{"formula": "TlGdZnSe3", "sg": "Cmcm", "xc": "r2SCAN+rVV10 shifted to the HSE06 gap", "calculated onset above band gap [eV]": 0.11, "onset of direct absorption at 10 per μm [eV]": 3.36, "direct absorption at 589 nm [per μm]": 0.00, "efficiency of an ideal solar cell 0.5 μm thick by direct absorption [%]": 6.5}
{"formula": "rubidium potassium lithium sulfide (RbKLi₂S₂)", "sg": "P4mm", "xc": "r2SCAN shifted to the HSE06 gap", "onset of direct absorption at 1 per μm [eV]": 4.00, "calculated onset above band gap [eV]": 0.09, "onset of direct absorption at 10 per μm [eV]": 4.62, "direct absorption at 589 nm [per μm]": 0.00, "efficiency of an ideal solar cell 0.5 μm thick by direct absorption [%]": 0.0}
{"formula": "intermetallic La₅Ni₆", "sg": "Cmmm", "xc": "DFT-r2SCAN", "permittivity at 633 nm (ε1)": -3.6, "permittivity at 633 nm (ε2)": 26}
{"formula": "Cs2TlI5", "sg": "I4mm", "xc": "r2SCAN+rVV10", "hole mass (in the ab plane) [m_e]": 0.85, "hole mass (along c) [m_e]": 6.5}
{"formula": "SrFeSi", "sg": "P4/nmm", "xc": "r2SCAN+rVV10", "net moment [μB per atom]": 0.0}
{"formula": "Ir2Te3", "sg": "R-3c", "xc": "DFT-r2SCAN", "field gradient Vzz (Te) [×10²¹ V/m²]": -14.5, "field gradient's asymmetry (Te)": 0.32}
{"formula": "intermetallic NbV₂W₃", "sg": "C2/m", "xc": "DFT-r2SCAN", "nearest neighbours (V–W) [Å]": 2.62, "nearest neighbours (V–V) [Å]": 2.64, "nearest neighbours (W–W) [Å]": 2.71, "nearest neighbours (Nb–V) [Å]": 2.72}
{"formula": "intermetallic Y₃RhGa₃Sn₂", "sg": "P6̄2m", "xc": "DFT-r2SCAN", "volume [Å³ per atom]": 22}
{"formula": "intermetallic Ru₂AuZn₉", "sg": "P4/mmm", "xc": "DFT-r2SCAN", "states at the Fermi level per eV per atom of its element (Ru 4d)": 1.04, "states at the Fermi level per eV per atom of its element (Au 5d)": 0.046, "states at the Fermi level per eV per atom of its element (Zn 3d)": 0.009}
{"formula": "strontium silver oxide (SrAg₂O₂)", "sg": "I4₁/amd", "xc": "r2SCAN shifted to the HSE06 gap", "refractive index at 589 nm (across c)": 2.41, "refractive index at 589 nm (along c)": 2.33}
{"formula": "intermetallic Cu₈Ga₃", "sg": "C2/m", "xc": "DFT-r2SCAN", "permittivity at 633 nm (ε1)": -13, "permittivity at 633 nm (ε2)": 11}
{"formula": "magnesium manganese phosphide (Mg₂Mn₁₂P₇)", "sg": "P6̄", "xc": "DFT-r2SCAN", "shear modulus [GPa]": 69.4, "Young's modulus [GPa]": 169, "Poisson ratio": 0.22, "density [g/cm³]": 5.50, "hydrostatic bulk modulus [GPa]": 99.6, "universal anisotropy index": 0.08}